Calculated properties

When the breaking of the Si-N bond by F⁻(aq) in silicon nitride modeled as the cluster Si(OH)3-NHSiH3 (6 further explicit waters, etchant at 1 mol/L, associative path) is calculated with ωB97M-V/C-PCM//B3LYP-D4 (remark: this method missed its lab check; in ωB97M-V/SMD it lies below a neighboring minimum, so is no barrier from that side), the Gibbs free energy of TS3 (H transfer) relative to the separated reactants at 25 °C is 40.1 kJ mol⁻¹ and the free energy of the Si–N bond-breaking transition state TS4 relative to the isolated reactants at 25 °C is 30.4 kJ mol⁻¹.
We ran ωB97M-V/C-PCM//B3LYP-D4 on the Si-N bond-breaking reaction in wet etching of silicon nitride by aqueous HF plus H3O⁺ (cluster model Si(NHSiH3)(OH)2-NHSiH3) (3 further explicit waters, etchant at 1 mol/L, its parts already together, associative path) (remark: this method missed its lab check; no saddle was found, so a constrained structure stands in for it) and found that its Gibbs free energy of TS3 (Si-N bond cleavage) relative to the separated reactants at 25 °C is -23.2 kJ mol⁻¹.
When the aqueous cleavage of the Si-O bond of SiF-O at a corner of the prism Si6O9, on the edge between its two triangles, whose other corners bear H (a cluster model of SiO2) by HF2⁻ (3 further explicit waters, etchant at 1 mol/L, associative path) is calculated with ωB97M-V/C-PCM//B3LYP-D4 (remark: this method missed its lab check; in ωB97M-V/SMD it lies below a neighboring minimum, so is no barrier from that side), the Gibbs free energy of TS3 (H transfer) relative to the separated reactants at 25 °C is 16.3 kJ mol⁻¹.
We ran ωB97M-V/SMD//B3LYP-D4 on the wet-etch step in which aqueous F⁻ with NH4⁺ cleaves the Si-Si bond of SiH(OH)2-SiH3 (cluster model of Si) (3 further explicit waters, etchant at 1 mol/L, its parts already together, associative path) (remark: this method missed its lab check; in ωB97M-V/SMD it lies below a neighboring minimum, so is no barrier from that side) and found that its Gibbs free energy of TS3 (H transfer) relative to the separated reactants at 25 °C is 24.2 kJ mol⁻¹.
We ran PBE0-D3(BJ)/SMD//B3LYP-D4 on the aqueous cleavage of the Si-O bond of Si(OH)3-OAs(OH)2 (a cluster model of arsenic-doped oxide) by HF2⁻ with NH4⁺ (3 further explicit waters, etchant at 1 mol/L, its parts already together, associative path) (remark: this method missed its lab check; in ωB97M-V/SMD it lies below a neighboring minimum, so is no barrier from that side) and found that its Gibbs free energy of TS3 (Si-O bond cleavage) relative to the separated reactants at 25 °C is 33.4 kJ mol⁻¹.
We ran ωB97M-V/C-PCM//B3LYP-D4 on the reaction in which H3PO4 cleaves the Ge–N bond of GeF3-NHGe(OH)3, a model fragment of an oxidised germanium nitride surface, in an aqueous medium (3 further explicit waters, etchant at 1 mol/L, associative path) (remark: this method missed its lab check; in ωB97M-V/SMD it lies below a neighboring minimum, so is no barrier from that side) and found that its relative Gibbs energy of the third transition state (Ge-O bond formation, 25 °C, separated reactants = 0) is -10.4 kJ mol⁻¹.
We ran DLPNO-CCSD(T)/CBS//B3LYP-D4 plus ωB97M-V/SMD solvation on water-induced Si–O bond scission in aqueous Si(OH)2F-OSi(OH)3 (a molecular model of SiO2) (1 further explicit water, in pure water, associative path) (remark: this method missed its lab check; in ωB97M-V/SMD it lies below a neighboring minimum, so is no barrier from that side) and found that its Gibbs free energy of TS3 (Si-O bond cleavage) relative to the separated reactants at 25 °C is 59.8 kJ mol⁻¹.
When Si nitride Si-N bond cleavage by OH⁻ (Si(OH)3-NHSiH3 cluster, aqueous phase) (4 further explicit waters, etchant at 1 mol/L, associative path) is calculated with PBE0-D3(BJ)/SMD//B3LYP-D4 (remark: this method missed its lab check; in ωB97M-V/SMD it lies below a neighboring minimum, so is no barrier from that side), the Gibbs free energy change from the isolated reactants to the third transition state (coupled Si-N cleavage and H transfer) at 25 °C is 28.7 kJ mol⁻¹.
When the Si-N bond-breaking reaction in wet etching of silicon nitride by aqueous H3PO4 plus H3O⁺ (cluster model Si(OH)F2-NHSiH3) (3 further explicit waters, etchant at 1 mol/L, its parts already together, associative path) is calculated with LC-ωPBE-D3(BJ)/SMD//B3LYP-D4 (remark: this method missed its lab check; no saddle was found, so a constrained structure stands in for it), the Gibbs free energy of TS3 (Si-N bond cleavage) relative to the separated reactants at 25 °C is 21.4 kJ mol⁻¹.